{"formula": "gas-phase reaction SbH2(NHtBu) → SbH2(NH2) + Me2C=CH2", "xc": "CCSD(T)//PBE0-D3(BJ)", "remark": "not checked against measurements", "heat of reaction at 298 K (ΔH, negative if exothermic) [kJ mol⁻¹]": 67.0}
{"formula": "a single Cu adatom at a close-packed step, with Si in every second site of its edge, of Cu(100)", "xc": "transition-state theory on PBEsol with r2SCAN+rVV10's prefactor", "remark": "the same calculation in r2SCAN+rVV10 missed its lab check on barriers; the added element's arrangement is assumed", "adatom jump rate per path on the terrace at 25 °C [s⁻¹]": 48, "adatom jump rate per path on the terrace at 100 °C [s⁻¹]": 7400, "adatom jump rate per path on the terrace at 250 °C [s⁻¹]": 2.3e+06, "adatom jump rate per path on the terrace at 400 °C [s⁻¹]": 5.6e+07}
{"formula": "gas-phase reaction WCl3 → WCl2 + Cl", "xc": "PBE0-D3(BJ)", "d(W-Cl) to the leaving ligand in the reactant [Å]": 2.238, "total Mayer-Wiberg bond order to the leaving ligand": 1.00, "relaxed force constant of the dissociating bond [N/m]": 288, "net charge on the dissociating ligand in the undissociated reactant from Bader analysis [e]": -0.54, "vertical bond dissociation energy, electronic energy only [kJ mol⁻¹]": 444}
{"formula": "C₂H₆* → 2 CH₃* on Si/Ti-terminated Ti₅Si₃(0001)", "xc": "optB88-vdW//rev-vdW-DF2", "remark": "the same calculation in rev-vdW-DF2 missed its lab check; the program warned about an electronic state", "forward barrier E_a,fwd, referenced to the adsorbed reactant [eV]": 1.70, "E_TS relative to the gas-phase reactant [eV]": 1.31}
{"formula": "the aqueous cleavage of the Ge-H bond of GeH(SiH3)F-H (a cluster model of SiGe) by F⁻", "case": "3 further explicit waters, etchant at 1 mol/L, associative path", "xc": "ωB97M-V/SMD//B3LYP-D4", "remark": "this method missed its lab check", "reactant-complex free energy at 25 °C, referenced to the free reactants [kJ mol⁻¹]": 34.3, "ΔG_TS1 vs. isolated reactants (Ge–O bond making plus 2 H transfers, T = 25 °C) [kJ mol⁻¹]": 64.5, "ΔG of the adduct intermediate with respect to the separate reactants at 25 °C [kJ mol⁻¹]": 36.8, "Gibbs energy of the second transition state relative to the separated reactants (Ge-F forms, Ge-H breaks and 2 H transfers, 25 °C) [kJ/mol]": 146.0, "Gibbs free energy of the product complex relative to the separated reactants at 25 °C [kJ mol⁻¹]": -5.6}
{"formula": "the gas-phase ion-pair formation e⁻ + ScCl2(SH) → ScCl(SH)⁺ + Cl⁻ + e⁻", "xc": "CCSD(T)//ωB97X-D3(BJ)", "remark": "not checked against measurements", "thermodynamic threshold energy at 0 K [eV]": 8.65}
{"formula": "AgAuTe₄", "sg": "No. 13", "case": "structure optimized with r2SCAN, axes chosen so that c > a > b", "xc": "LAK", "remark": "without dispersion, so weakly bound layers or chains may lie too far apart; its Fermi surface is small, so slight doping could change this greatly; it has a gap, or nearly one, in some functional, so may be no metal", "⟨v_F⟩ [×10⁵ m/s]": 2.83}
{"formula": "the aqueous cleavage of the Si-F bond of SiH3-F by acid hydrolysis with H3O⁺", "case": "3 further explicit waters, etchant at 1 mol/L, associative path", "xc": "LC-ωPBE-D3(BJ)/SMD//B3LYP-D4", "remark": "this method missed its lab check; no saddle was found, so a constrained structure stands in for it; probably too high, as the hydronium must stay beside the bond", "ΔG of TS1 for Si-O bond formation at 25 °C with respect to the separate reactants [kJ mol⁻¹]": 52.0}
{"formula": "the gas-phase ion-pair formation e⁻ + SiF2(NCO) → SiF(NCO)⁺ + F⁻ + e⁻", "xc": "r2SCAN-D4//ωB97X-D3(BJ)", "remark": "not checked against measurements", "thermodynamic threshold energy at 0 K [eV]": 11.15}
{"formula": "HBr adsorbed on OH-terminated amorphous InGaZnO₄ (6.9 OH nm⁻²)", "case": "coverage 0.86 per nm², reacted: split into Br (on Ga) and H (on O), 1 Br-H bond opened", "xc": "r2SCAN+rVV10", "remark": "not checked against measurements; one small patch, and a learned potential made the glass; the surface is metastable, as it has a lower form; other products may be lower", "reactive chemisorption energy, gas-phase reference (negative = exothermic) [eV]": -2.05}
{"formula": "gas-phase electron-impact dissociative ionization e + MoF₂(OH) → MoF₂⁺ + OH + 2e", "xc": "B2GP-PLYP-D3(BJ)//ωB97X-D3(BJ)", "remark": "not checked against measurements", "thermodynamic threshold energy at 0 K [eV]": 13.21}
{"formula": "rock salt Al0.67Sc0.33N with B on 12.5% of the cation sites", "case": "stress-free, one quasi-random Al26Sc16B6N48 cell", "xc": "r2SCAN+rVV10", "effective coordination number (ECN) of Al": 5.4, "average bond length of Al [Å]": 2.044, "effective coordination number (ECN) of Sc": 5.7, "average bond length of Sc [Å]": 2.170, "effective coordination number (ECN) of B": 2.9, "average bond length of B [Å]": 1.493}
{"formula": "antipolar orthorhombic (Pbca) Hf0.5Zr0.5O2 with Ce on 3.12% of the cation sites", "case": "stress-free, one quasi-random Zr16Hf15CeO64 cell", "xc": "r2SCAN+rVV10", "effective coordination number (ECN) of O": 3.4, "average bond length of O [Å]": 2.144}
{"formula": "reaction InH(NH₂)₂(g) → InH(NH₂)(g) + NH₂(g)", "xc": "CCSD(T)//ωB97X-D3(BJ)", "remark": "not checked against measurements", "energy required to break the bond at T = 0 K [eV]": 3.20}
{"formula": "an isolated pair of neutral Pt and Hg atoms", "case": "lowest electronic state found, classical scattering by the repulsive part of the potential, Hg striking Pt at rest, by laboratory energy", "xc": "scalar-relativistic r2SCAN", "remark": "not checked against measurements", "−(1/N)(dE/dx)_n at E = 203 eV [eV Å²]": 603, "−(1/N)(dE/dx)_n at E = 608 eV [eV Å²]": 1210, "−(1/N)(dE/dx)_n at E = 2028 eV [eV Å²]": 2370, "−(1/N)(dE/dx)_n at E = 6085 eV [eV Å²]": 4150}
{"formula": "diamond cubic silicon", "case": "substitutional niobium impurity, most stable geometry for each charge state", "xc": "HSE06", "thermodynamic transition level ε(0/-1) relative to the valence band maximum at a hydrostatic volumetric strain of -1.5% [eV]": 0.633, "thermodynamic transition level ε(0/-1) relative to the valence band maximum at a hydrostatic volumetric strain of +1.5% [eV]": 0.638, "(0/-1) transition level above the valence band maximum under -2% biaxial (001) in-plane strain, for the lowest-energy orientation [eV]": 0.626, "(0/-1) transition level above the valence band maximum under +2% biaxial (001) in-plane strain, for the lowest-energy orientation [eV]": 0.523, "defect level E(0/-1) − E_v in the most stable orientation, uniaxially stressed along [110] to -1% strain [eV]": 0.584, "defect level E(0/-1) − E_v in the most stable orientation, uniaxially stressed along [110] to +1% strain [eV]": 0.608}
{"formula": "alpha-quartz SiO2", "sg": "P3221", "case": "interstitial F next to interstitial H, net spin 1 μB at charge +1 and 0 μB at charge 0, in a metastable form at charge +1", "xc": "DD-r2SCAN", "mass-weighted structural difference ΔQ = (Σ m_i ΔR_i²)^½ between charge states +1 and 0 [amu^½ Å]": 3.21, "maximum atomic displacement between charge states +1 and 0 [Å]": 0.26}
{"formula": "Be + Nb system (two neutral atoms in free space)", "case": "lowest-energy electronic solution found, vs. two non-interacting atoms", "xc": "scalar-relativistic MP2", "remark": "not checked against measurements", "potential energy of interaction with the atoms 0.35 Å apart [eV]": 1008.3, "potential energy of interaction with the atoms 0.4 Å apart [eV]": 714.8, "potential energy of interaction with the atoms 0.45 Å apart [eV]": 517.3, "potential energy of interaction with the atoms 0.5 Å apart [eV]": 382.6, "potential energy of interaction with the atoms 0.6 Å apart [eV]": 222.4, "potential energy of interaction with the atoms 0.7 Å apart [eV]": 136.4}
{"formula": "gaseous WO2", "case": "10 Pa in 100 Pa of N2", "xc": "unimolecular rate theory on r2SCAN-D4//PBE0-D3(BJ)", "remark": "the same calculation in ωB97M-V missed its lab check on main-group rates; spin-orbit coupling is treated only roughly; a ground state's spin is unsure", "decadic logarithm of the maximum total rate coefficient for single-step unimolecular decomposition in s⁻¹ at 100 °C": -88.4, "decadic logarithm of the maximum total rate coefficient for single-step unimolecular decomposition in s⁻¹ at 200 °C": -67.7, "decadic logarithm of the maximum total rate coefficient for single-step unimolecular decomposition in s⁻¹ at 300 °C": -54.2, "decadic logarithm of the maximum total rate coefficient for single-step unimolecular decomposition in s⁻¹ at 400 °C": -44.7}
{"formula": "amorphous Al₂O₃ surface bearing 7.2 OH groups per nm²", "case": "reaction O-H* + RuCpEt(CO)2 → O-Ru(C5H5)(CO)2* + C2H6 (RuCpEt(CO)2 = dicarbonyl(cyclopentadienyl)(ethyl)ruthenium), 1.11 nm² supercell, gas pressure 10 Pa", "xc": "transition-state theory on optB88-vdW//r2SCAN+rVV10", "remark": "r2SCAN+rVV10 missed its lab check on sticking probabilities; includes a surface proton's move; one patch of a glass that a learned potential made; the saddle may be that of another motion; the slab has a lower form; with estimated vibrations", "log10 of the first-order rate constant for reaction of the adsorbed species, in s⁻¹, at 250 °C": -2.4}
{"formula": "gas-phase reaction HfCp2Cl2 + SiH3OH → Hf(OSiH3)CpCl2 + CpH", "case": "second reactant: a molecular model of a lone silanol, in its smallest model; surface modeled: silica", "xc": "ωB97M-V//ωB97X-D3(BJ)", "remark": "not checked against measurements", "heat of reaction ΔH at 298 K [kJ mol⁻¹]": -13.5, "Gibbs free energy of reaction at 100 °C and 1 bar [kJ mol⁻¹]": -25.6, "Gibbs free energy of reaction at 200 °C and 1 bar [kJ mol⁻¹]": -27.7, "Gibbs free energy of reaction at 300 °C and 1 bar [kJ mol⁻¹]": -29.6, "Gibbs free energy of reaction at 400 °C and 1 bar [kJ mol⁻¹]": -31.3}
{"formula": "the gas-phase dissociative electron attachment e⁻ + TaO(OMe)2 → TaO(OMe)⁻ + OCH3", "xc": "ωB97M-V//ωB97X-D3(BJ)", "remark": "not checked against measurements", "thermodynamic threshold energy at 0 K [eV]": 3.87}
{"formula": "Si nitride Si-N scission by HF (Si(NH₂)(OH)₂-NH₂ cluster, aqueous phase)", "case": "3 added explicit waters, c(etchant) = 1 mol/L, along the associative path", "xc": "ωB97M-V/SMD//B3LYP-D4", "remark": "this method missed its lab check; ωB97M-V's Si-N barriers are far below those from measured etch rates", "maximum Gibbs energy rise from the reactants or any minimum to a later transition state at 25 °C [kJ mol⁻¹]": 24.0, "log10(k_Eyring/s⁻¹) per bond at 25 °C with 1 mol/L etchant": 8.6}
{"formula": "the reaction SiHCl* → SiCl* + H* on Si-terminated PtSi(011) (axes b < a < c)", "xc": "optB88-vdW//rev-vdW-DF2", "remark": "not checked against measurements", "energy change of the surface reaction, each species adsorbed on its own [eV]": -0.42}